intermetallic Ta<sub>3</sub>WMo (100) [#12], 13.1-Å-thick slab / r2SCAN / work function φ 3.92 eV
intermetallic Y<sub>2</sub>IrPt<sub>3</sub>Al<sub>4</sub> [#115], neutral Pt-on-Ir antisite (Pt<sub>Ir</sub>), supercell of 40 atoms / HSE06 / mean density of states in a window of roughly ±0.4 eV centred on E<sub>F</sub> 0.451 states/eV per atom
Ag<sub>4</sub>S<sub>3</sub>Sr<sub>2</sub>Te [#38] / PBEsol (remark: doubtful: it relaxed to a cell whose proportions differ from the given one's by over 8%) / electron band mass 0.13 m_e
C<sub>2</sub>CuNZr<sub>4</sub> (11-20) [#166], 6.6-Å-thick slab / SOGGA / work function φ 2.97 eV
AsBa<sub>2</sub>MgSb [#36] / PBEsol / theoretical bandgap 0.76 eV
cadmium zinc sulfide (Cd<sub>2</sub>Zn<sub>3</sub>S<sub>5</sub>) [#8], (010) face, 3.9-Å-thick slab / WC (remark: doubtful: it includes the strain energy of another functional's geometry) / surface energy per unit area 0.46 J/m^2
cesium rubidium iodide (CsRb<sub>4</sub>I<sub>5</sub>) [#71], (100) face, 7.8-Å-thick slab / HISS+SOC / theoretical smallest direct gap 4.174 eV
Ta2VO6 [P42/mnm], Sn substituting for V, 1 in 4 / LDA (remark: not the ground state) / total spin magnetic moment of the cell 9 Bohr magnetons / largest atomic spin magnetic moment 2.366 Bohr magnetons
intermetallic RuRh<sub>5</sub>Al<sub>6</sub> (001) [#71], 18.9-Å-thick slab / HSE06 / work function φ 4.67 eV
intermetallic ScHfPd<sub>6</sub> [#194], neutral Pd vacancy (V<sub>Pd</sub>) (site 1 of 2), supercell of 32 atoms / r2SCAN / mean outward relaxation of the nearest neighbours around the defect -0.020 Å / maximum host-atom displacement 0.063 Å
intermetallic BaLa<sub>2</sub>Pt (11-20) [#166], 6.3-Å-thick slab / HSE06 / mean density of states in a window of roughly ±0.2 eV centred on E<sub>F</sub> 1.509 states/eV per atom
Pt4CoZn3 [Fmmm] / PBEsol+DMFT / largest local d moment surviving at long times in the paramagnet 1.884 Bohr magnetons / max. instantaneous d moment 1.992 Bohr magnetons
intermetallic Mg<sub>6</sub>Ir [#63] / HISS / mean density of states in a window of roughly ±0.4 eV centred on E<sub>F</sub> 0.365 states/eV per atom
intermetallic Zn<sub>7</sub>Ga<sub>3</sub> [#2], neutral Ga-on-Zn antisite (Ga<sub>Zn</sub>) (site 3 of 4), 30-atom simulation cell, Zn-rich chemical potentials / PET-OMat-S (machine-learned potential) / energy of formation -0.04 eV
intermetallic ReWCr<sub>10</sub> [#2] / HSE06 / volume per atom 11.9 Å^3/atom
L12 InPt<sub>3</sub>, W-for-In substitution (W<sub>In</sub>), sublattice concentration 1/8 / r2SCAN / ΔE<sub>sub</sub> -0.14 eV
Mg3ZnAg2F10 [Cm] / HSE06 / theoretical bandgap 4.08 eV
Cu<sub>2</sub>MnS<sub>4</sub>Sb [#121], neutral Sb vacancy (V<sub>Sb</sub>), pure-element reservoirs, 32-atom supercell / PBEsol / energy of formation 0.72 eV
silver aluminum selenide (AgAlSe<sub>2</sub>) [#115], Cd-for-Ag substitution (Cd<sub>Ag</sub>), sublattice concentration 1/8 / PBEsol / ΔE<sub>sub</sub> 0.48 eV
intermetallic Sr<sub>6</sub>IrPt [#163], neutral Pt-on-Ir antisite (Pt<sub>Ir</sub>), supercell of 32 atoms / r2SCAN / mean density of states in a window of roughly ±0.4 eV centred on E<sub>F</sub> 0.597 states/eV per atom
KSScSe [#12] / PBEsol / formation energy from the elements -1.71 eV atom⁻¹
Ti6CuTe2, (10-10) film, about 12 Å thick (on the ordered crystal's own axes), with Zr for the outermost Ti / LDA / net magnetization 0.03 μB per atom
MgPb<sub>2</sub>S<sub>2</sub>Se [#156], Cl-for-Se substitution (Cl<sub>Se</sub>), sublattice concentration 1/4 / MACE-MPA-0 (machine-learned potential) / ΔE<sub>sub</sub> -0.78 eV
Cd<sub>2</sub>S<sub>2</sub>SeTe<sub>3</sub>Zn<sub>4</sub> [#8] / Stillinger-Weber (force field) / volume per atom 26.2 Å^3/atom
Ba2SrIn3Sn3H3 [R3] / PET-OMAD-S (machine-learned potential) / arithmetic mean of the Voigt and Reuss shear moduli 21.80 GPa / Young's modulus (Voigt–Reuss–Hill average) 54.57 GPa / ω<sub>max</sub>(Γ) of the simulation cell 1036 1/cm / mixing energy relative to BaInSnH and SrInSnH in the P3m1 structure 0.205 meV atom⁻¹ / Poisson's ratio (Hill) 0.252 / isotropic aggregate V<sub>P</sub> 3.337 km/s
Nb6WCN6 [P3m1] / PET-OMat-S (machine-learned potential) / arithmetic mean of the Voigt and Reuss shear moduli 213.8 GPa / Young's modulus (Voigt–Reuss–Hill average) 525.0 GPa / elastic stiffness constant C<sub>11</sub> 588.0 GPa / elastic stiffness constant C<sub>12</sub> 185.0 GPa / elastic stiffness constant C<sub>13</sub> 151.1 GPa / elastic stiffness constant C<sub>33</sub> 752.6 GPa
CdGa4Sb4S [Cm] / SG4 / volume per atom 27.7 Å^3/atom
gadolinium vanadium oxide (GdVO<sub>4</sub>) [#141], Hf-for-Gd substitution (Hf<sub>Gd</sub>), sublattice concentration 1/6 / r2SCAN / ΔE<sub>sub</sub> 1.61 eV
potassium chromium hydride (K<sub>3</sub>CrH<sub>6</sub>) [#225] / r²SCAN+rVV10 (remark: doubtful: it includes the strain energy of another functional's geometry) / formation energy from the elements -0.31 eV atom⁻¹
intermetallic Mg<sub>2</sub>Pd<sub>8</sub>Zn [#123], Au-for-Mg substitution (Au<sub>Mg</sub>), dopant: Au, 12.5% / r²SCAN+SOC / mean density of states in a window of roughly ±0.4 eV centred on E<sub>F</sub> 0.714 states/eV per atom
BrF<sub>3</sub>K<sub>2</sub>Pd [#38] / SevenNet-l3i5 (machine-learned potential) / volume per atom 21.5 Å^3/atom
vanadium cadmium bromide (V<sub>2</sub>CdBr<sub>6</sub>), neutral Br vacancy (Vac<sub>Br</sub>) (next to 3 V) in a sheet, supercell of 27 atoms / r2SCAN (remark: not the ground state) / ionization potential 4.87 eV